Computed values

Q: What does r2SCAN meta-GGA give for an In atom (bonded to 5 O; 3.13 Å from the defect) at an O vacancy (charge 0; the missing O was bonded to 3 In; nearest metals In at 1.7 Å, In at 1.9 Å, In at 2.3 Å, In at 3.1 Å and Ga at 3.3 Å) in amorphous mixed oxide of indium, gallium and zinc in the atomic proportions 2:1:1 (remark: such values missed their lab check, which had only other elements; a learned potential made the glass)?
A: The indium-115 quadrupolar coupling C_Q is 94 MHz and the ηQ is 0.58.

Task: estimate the ωB97M-V/SMD//B3LYP-D4 result for the aqueous reaction HCl + SiF2(OH)(OSiH3) → SiH3(OH) + SiF2Cl(OH) (undissociated molecules at 1 mol/L in pure water, no explicit solvent) (remark: checked against only a few measurements).
Answer: free energy of reaction ΔGr (T = 25 °C) 25.8 kJ/mol and ΔrE (electronic) 28.0 kJ/mol

Task: estimate the r2SCAN ΔSCF on r2SCAN+rVV10 geometries result for a Cl atom (bonded to Al and 2 Ru of the surface; one of 3 alike) of reacted Si2Cl6 (split into Cl3Si2 (on Ru) and 3 × Cl (on Al and Ru)) on bare RuAl(110) (coverage 1.00 per nm²) (remark: not checked against measurements; other products may be lower).
Answer: Cl 2p3/2 CLS vs. Si-bonded Cl in gas-phase Si2Cl6 (WF of the adsorbate-free surface added) -2.72 eV, initial-state contribution to the Cl 2p3/2 core-level shift relative to Cl bonded to Si in gas-phase Si2Cl6, with the work function of the adsorbate-free surface added 0.32 eV and final-state term of ΔBE(Cl 2p3/2) vs. Cl bonded to Si in gas-phase Si2Cl6, after adding the work function Φ of the adsorbate-free surface -3.04 eV

Q: What does DFT (PBEsol) give for the band of the O-H stretch of hydrogen-bonded OH bonded to two Sn (6 modes per cell) on hydroxylated rutile SnO2(110), with 4.7 terminal OH and 4.7 bridging OH per nm² (1.3 nm² cell) (remark: not checked against measurements)?
A: The absolute IR intensity A per cell (E-field perpendicular to the surface) is 310 km/mol.

Q: What does r2SCAN + T-matrix and Boltzmann transport give for the Re_Al defect in alpha-aluminum(III) oxide (charge +1, 3 unpaired electrons, no free-carrier scattering, 1e20 defects/cm³, 300 K, relaxation-time approximation) (remark: this method missed its lab check on dopants that give free carriers; the defect's scattering is probably a little low; leaves out scattering by the defect's spin or reorientation; may not be converged in the phonon mesh)?
A: The frequency up to which the spectral thermal conductivity integrates to 50% of κ_lat is 5.3 THz and the Λph at 50% cumulative κph is 28 nm.

Q: What does r2SCAN meta-GGA give for an O atom (bonded to 1 Ga and 2 Zn; 3.12 Å from the defect) at an O vacancy (charge +2; the missing O was bonded to 1 Ga and 2 Zn; nearest metals Zn at 2.6 Å, Zn at 2.8 Å, Zn at 2.9 Å, Ga at 2.9 Å and Ga at 3.5 Å) in InGaZnO4 with an amorphous structure (remark: such values missed their lab check; a learned potential made the glass)?
A: The C_Q(¹⁷O) is 5.96 MHz and the ηQ is 0.38.

Q: What does ωB97X-D3(BJ) give for the reactant complex of the gas-phase abstraction Ru(dmpd)2 + H → Ru(CH3C(CH2)CHC(CH2)CH2)(dmpd) + H2 (doublet; dmpd: 2,4-dimethylpentadienyl)?
A: The entropy relative to the separated reactants at 298 K and 1 bar is -77.7 J/(mol K), the r(Ru–H) for the extra bond linking the two reactants is 1.57 Å, the Ru-H Mayer bond order (extra bond between the reactants) is 0.82, the Hirshfeld fragment charge (first reactant) is 0.05 e and the total spin population on the atoms of the first reactant is 0.99.

Q: What does PBEsol on r2SCAN geometries give for a recoiling Mo atom in MoS2 (2H polytype, bonded to 6 S, 150-atom cell at 0 K, at r2SCAN+rVV10's lattice, kicked about 3° off the line of one of its bonds, towards that neighbour, 3° from pointing at a bonded neighbour, 130° from the c axis, on a line that passes 0.1 Å from the S atom 2.4 Å ahead, one trajectory after a recoil of 17.2 eV) (remark: not checked against measurements)?
A: The max. PE over trajectory frames (perfect lattice taken as zero) is 14.01 eV.

Task: estimate the rev-vdW-DF2//r2SCAN+rVV10 result for the reaction Mo(PhEt)2 → Mo(PhEt)* + PhEt* (Mo(PhEt)2 = bis(ethylbenzene)molybdenum) at a full inhibitor layer of bis(dimethylamino)dimethylsilane (bound by SiMe2(NMe2)2 → SiC6H17N2* + ½ H2; 2.0 per nm²) on bare Mo(110) surface (1.54 nm² cell) (remark: not checked against measurements; a higher saddle may lie on the way; from a constrained structure, not a true saddle; the inhibitors move aside, over an unknown barrier).
Answer: activation energy from the adsorbed state 3.96 eV

Q: What does DFT (PBEsol) give for Nb5Sr2O9 (space group P4/mmm) (r2SCAN structure)?
A: The ballistic conductance per unit area across the (001) plane is 0.0971 ×10¹⁵ S/m², the ballistic conductance per unit area across the (100) plane is 0.337 ×10¹⁵ S/m², the ballistic conductance per unit area across the (110) plane is 0.311 ×10¹⁵ S/m², the ballistic conductance per unit area across the (101) plane is 0.319 ×10¹⁵ S/m² and the ballistic conductance per unit area across the (111) plane is 0.305 ×10¹⁵ S/m².

Task: estimate the ωB97M(2)//PBE0-D3(BJ) result for the gas-phase reaction GaH2(OEt) → GaH2(OH) + C2H4 (remark: not checked against measurements).
Answer: Δ‡H at 298 K (one step) 262.6 kJ/mol

Q: What does RPBE ΔSCF on r2SCAN+rVV10 geometries give for a Pt atom (in C2H6Pt; bonded to 2 C, and to 3 Ru of the surface) of reacted Pt(MeCp)Me3 (split into C2H6Pt (on Ru), C6H7 (on Ru) and CH3 (on Ru)) on pristine Ru(0001) (coverage 0.99 per nm²) (remark: not checked against measurements; other products may be lower; less sure for a transition metal in a compound)?
A: The core-level Pt 4f7/2 binding-energy shift (relative to Pt bonded to 8 C in gaseous Pt(MeCp)Me3, after adding the adsorbate-free surface's work function) is -2.19 eV.

Task: estimate the ωB97M-V//ωB97X-D3(BJ) result for the gas-phase dissociation InFI2⁺ → InI2 + F⁺ (remark: not checked against measurements).
Answer: dissociation energy at 0 K 12.12 eV

Task: estimate the scalar-relativistic r2SCAN result for a single gas-phase pair of neutral Sc and Lu atoms (lowest electronic state found, spin-unrestricted).
Answer: N↑ − N↓ at 1.3 Å separation 4, N↑ − N↓ at 1.4 Å separation 4, N↑ − N↓ at 1.5 Å separation 4, N↑ − N↓ at 1.6 Å separation 4, N↑ − N↓ at 1.8 Å separation 4 and N↑ − N↓ at 2 Å separation 4

Task: estimate the ωB97X-D3(BJ) result for the gas-phase reaction Al(CH3CH(CH3)O)(CH3)2 + cyclo[OSiH2OSiH2] → Al(OSiH2OSiH2OCH(CH3)2)(CH3)2 (second reactant: a molecular model of a siloxane ring of two Si; surface modeled: silica) (remark: the new group bends back onto the metal, which a surface may not allow; the bond is only partly broken in the product).
Answer: ΔSr(T = 298 K, P = 1 bar) -189.9 J/(mol K) and zero-point vibrational energy contribution to the heat of reaction 9.4 kJ/mol

Q: What does HSE06 hybrid DFT give for the Ag_Si defect in zinc-blende SiGe (an ordered alloy, in its lowest form at each charge) (remark: the spin is unsure; not checked against measurements)?
A: The thermodynamic transition level ε(+1/0) relative to the valence band maximum at a hydrostatic volumetric strain of -1.5% is 0.197 eV, the thermodynamic transition level ε(+1/0) relative to the valence band maximum at a hydrostatic volumetric strain of +1.5% is 0.202 eV, the Fermi level above EV at which the stable charge state changes between +1 and 0, for the lowest-energy defect orientation at -1% strain under uniaxial stress along [110] is 0.185 eV and the Fermi level above EV at which the stable charge state changes between +1 and 0, for the lowest-energy defect orientation at +1% strain under uniaxial stress along [110] is 0.133 eV.

Task: estimate the scalar-relativistic ωB97M-V result for an isolated pair of neutral F and Si atoms (lowest electronic state found, classical scattering by the repulsive part of the potential, by centre-of-mass energy) (remark: not checked against measurements).
Answer: momentum-transport cross section for collisions at 100 eV 2.08 Å², momentum-transport cross section for collisions at 300 eV 1.17 Å², momentum-transport cross section for collisions at 1000 eV 0.478 Å² and momentum-transport cross section for collisions at 3000 eV 0.191 Å²

Q: What does r2SCAN+rVV10 give for AlMe2(OiPr) adsorbed on bare bixbyite Y2O3(111) (coverage 0.52 per nm², intact)?
A: The surface preparation energy (distortion to the adsorption geometry) is 0.41 eV, the E(adsorbate in adsorbed geometry) − E(relaxed free adsorbate) is 0.86 eV, the interaction energy (E_int) of the distorted fragments, adsorbate and surface is -5.05 eV and the change in nonlocal dispersion energy on adsorption is -0.55 eV.

Task: estimate the one-shot HSE06 on r2SCAN+rVV10 orbitals and geometries result for a slab model of the tetragonal HfO2 (101) surface (P42/nmc, free-standing, 2 cation layers) (indexed on a 3.6 × 3.6 × 5.2 Å cell, in-plane lattice relaxed, with areas as cut, bare) (remark: not checked against measurements; the film left that phase as it relaxed, and what it became depends on the search; the k-mesh can miss a band edge).
Answer: mean IE of the two faces 8.57 eV, electron affinity E_vac − EC (avg. of both sides) 2.10 eV and calculated VBM–CBM gap (counting any surface states) 6.47 eV

Task: estimate the ωB97X-D3(BJ) result for gaseous AlMe2(GeH3) (name: (germyl)dimethylaluminium).
Answer: energy of zero-point vibrations 2.564 eV

Task: estimate the r2SCAN+rVV10 result for calcium-doped HfO2 in the polar Pca2_1 phase, Ca on 3.12% of cation sites with compensating V_O on 1.56% of O sites ((111) film at 0% biaxial strain, one quasi-random Hf31CaO63 cell, uniform polarization reversal through the tetragonal structure).
Answer: transition-state cell volume normalized per cation site 33.18 Å³ and calculated VBM–CBM gap (at the transition state) 4.62 eV

Q: What does HSE06 on r2SCAN+rVV10 geometries give for Mn in place of Ti at the 180° domain wall on (100) in tetragonal PbTiO3 (with a and b clamped to SrTiO3, charge 0, defect at (0.5, 0.5, 0.5) of the non-polar parent's cell, one defect per 65 Å² of wall) (remark: not checked against measurements)?
A: The binding energy of the defect to the domain wall, positive for attraction is 0.117 eV and the abs(ΔE) between the two domains is 0.001 eV.

Q: What does RPBE give for missing O atom near the interface of amorphous SiO2 with amorphous InGaZnO4 (6.4 Å into the amorphous InGaZnO4 from interface 1, total charge 0, reaction: the O vacancy + H2 → 2 H on its cations) (remark: one path at one site in one model; may include a change elsewhere in the stack; not checked against measurements)?
A: The activation energy of the reverse reaction is 0.95 eV.

Q: What does DFT (PBEsol) give for the step edge parallel to [011] between (100) terraces of iridium (space group Fm-3m) (unreconstructed, one layer high, from the vicinal (7 -1 1) surface with terraces 9.5 Å wide, for the Ir atom with 7 neighbours within 3.25 Å)?
A: The z − z_bulk (z along the outward normal of the vicinal surface) is -0.17 Å, the average bond length change relative to bulk is -2.3 % and the occupied d-band center relative to the Fermi level is -2.84 eV.